| Formula | Space group | System | Functional | Remark | Result |
|---|---|---|---|---|---|
| LaSb | P4/mmm | (110) surface plane, 11.7 Å thick | r²SCAN+rVV10 | doubtful: it includes the strain energy of another functional's geometry | γ_surf 0.9 J/m^2 |
| MgPd3P | - | (010)-oriented slab, around 8 Å in thickness, indices relative to the ordered structure's axes, outermost Mg exchanged for Zn | PBEsol | - | density of states N(E) averaged over approximately EF ± 0.2 eV 0.523 states/eV per atom |
| La2PAs | P4/mmm | neutral As vacancy, 32-atom cell, from the pure elements | PET-OMat-S (machine-learned potential) | - | E_f 2.7 eV |
| Ca3Pt4Zn7 | P-1 | calcium-site tantalum (Ta_{Ca}) (18-fold site), 1 of 6 replaced | HSE06 | - | substitution energy 2.2 eV |
| KNiAu3C6N6 | P312 | neutral nitrogen-on-carbon antisite defect (N_{C}), 34-atom supercell | r2SCAN | - | mean radial shift ⟨Δr⟩ of the defect's first neighbours (negative if inward) -0.075 angstrom; maximum displacement of a host atom from its unrelaxed position 0.264 angstrom |
| CaIrO4 | C2/c | - | optPBE-vdW | - | density of states N(E) averaged over approximately EF ± 0.4 eV 0.576 states/eV per atom; spin polarization ratio near the Fermi energy 44.41 %; largest on-site spin moment 0.457 μ_B |
| Mn5PtNi6 | Pmmm | neutral nickel vacancy (V_{Ni}) (next to 6 Mn, 4 Ni and 2 Pt), relative to the pure elements, supercell of 24 atoms | r2SCAN | doubtful: it relaxed to a cell whose proportions differ from the given one's by over 8% | E_f 1.1 eV |
| RuRh8 | - | (100)-oriented slab, ~8 Å thick ({110} of the parent cubic lattice), outermost Rh replaced by Ni | PBEsol | - | spin polarization ratio near the Fermi energy -4.52 %; largest on-site spin moment 0.537 μ_B |
| LuPo | Fm-3m | (110) surface plane, 13.0 Å thick | r2SCAN | - | average distance from each atom to its closest neighbor 3.073 angstrom; slab thickness between the outermost nuclei 11.77 angstrom; minimum interatomic distance 3.038 angstrom |
| BaPb2C2O6F2 | R-3m | nanosheet, 1 monolayer | HSE12s | - | CBM depth below vacuum 1.1 eV |
| BaCu4As2 | R-3m | (10-10) surface plane, 6.0 Å thick | PBEsol | - | average distance from each atom to its closest neighbor 2.477 angstrom; slab thickness between the outermost nuclei 6.616 angstrom; minimum interatomic distance 2.316 angstrom |
| ScTi2PtN | I4/mcm | neutral scandium vacancy (V_{Sc}), relative to the pure elements, supercell of 30 atoms | r²SCAN+SOC | doubtful: it includes the strain energy of another functional's geometry | E_f 4.0 eV |
| Ni8AgCu4Sn3 | Pmmm | tin-site indium (In_{Sn}) (site 1 of 2), 1 of 6 replaced | LDA | - | density of states N(E) averaged over approximately EF ± 0.4 eV 0.497 states/eV per atom |
| CrB-type MnB | - | (100) surface plane, 7.3 Å thick | HSE06 | - | density of states N(E) averaged over approximately EF ± 0.2 eV 0.324 states/eV per atom; spin polarization ratio near the Fermi energy 8.56 %; largest on-site spin moment 3.794 μ_B |
| Al8PAs3Sb4 | Pm | aluminum-site tin (Sn_{Al}) (site 7 of 8), 1 of 16 replaced | r²SCAN+D3(BJ)-ATM | - | substitution energy 1.5 eV |
| NaPoSe2 | I41/amd | (110) surface plane, 8.4 Å thick | PBEsol | - | E_vac − E_VBM 4.5 eV |
| Au4InSb | F-43m | - | PBEsol | - | enthalpy of formation 0.0 eV/atom |
| CaV2O6 | C2/m | vanadium-site selenium (Se_{V}), 1 of 6 replaced | HSE06 | - | theoretical width of the largest electronic gap close to EF 1.946 eV; theoretical electronic gap between occupied and empty levels 1.417 eV; cell spin magnetic moment 1 μ_B; largest on-site spin moment 0.175 μ_B |
| SrLaPd2As2 | P-3m1 | (11-20) surface plane, 8.6 Å thick | HSE06 | - | density of states N(E) averaged over approximately EF ± 0.2 eV 0.353 states/eV per atom |
| HfZr5P2As2 | Cm | - | r²SCAN+D3(BJ)+SOC | - | theoretical band gap 0.0 eV |
| Sc3CuZn3Si2 | P31m | neutral scandium vacancy (V_{Sc}), 27-atom supercell | r2SCAN | - | mean radial shift ⟨Δr⟩ of the defect's first neighbours (negative if inward) -0.029 angstrom; maximum displacement of a host atom from its unrelaxed position 0.080 angstrom |
| LaTl2BiSe4 | P2/m | neutral selenium-on-bismuth antisite defect (Se_{Bi}), relative to the pure elements, supercell of 32 atoms | PET-OMat-S (machine-learned potential) | - | E_f 2.3 eV |
| cubic PdSe2 | - | palladium-site hafnium (Hf_{Pd}), 1 of 8 replaced | HSE06 | - | substitution energy -1.6 eV |
| InGa3Al2N6 | C2 | (100) surface plane, 4.8 Å thick | HISS+SOC | - | theoretical band gap 3.0 eV |
| CdCo2F6 | P-31m | (10-10) surface plane, 4.5 Å thick | HSEsol | doubtful: it includes the strain energy of another functional's geometry | γ_surf 0.8 J/m^2 |
| Hf3Zr4TiN8 | Cm | neutral hafnium vacancy (V_{Hf}) (site 3 of 3), 48-atom supercell | TM | - | density of states N(E) averaged over approximately EF ± 0.4 eV 0.303 states/eV per atom |
| Hf6CN2 | P-31m | - | LDA | - | density of states N(E) averaged over approximately EF ± 0.2 eV 0.888 states/eV per atom |
| CaAs2 | Pnma | Si substituting for As (7-fold site), 1 in 16 | HSE06 | doubtful | cell spin magnetic moment 0.000 μ_B; largest on-site spin moment 0.000 μ_B |
| Ta4Ti3C7 | R3m | - | SG4 | - | density of states N(E) averaged over approximately EF ± 0.4 eV 0.292 states/eV per atom |
| Tl2MnSiSe4 | I-42m | - | PBEsol | not the ground state | c44 11.54 GPa; largest on-site spin moment 4.231 μ_B; νH 0.317; aggregate compressional wave velocity VP 2.738 km/s; polycrystalline transverse sound velocity 1.419 km/s; Debye temperature ΘD from the average sound velocity 161.3 K |
| Ge4C | P-1 | germanium-site indium (In_{Ge}) (site 4 of 4), 1 of 24 replaced | SG4 | - | density of states N(E) averaged over approximately EF ± 0.4 eV 0.108 states/eV per atom |
| BaAuAl2Ge | I4mm | (100) surface plane, 11.1 Å thick | HSE06 | - | density of states N(E) averaged over approximately EF ± 0.2 eV 0.326 states/eV per atom |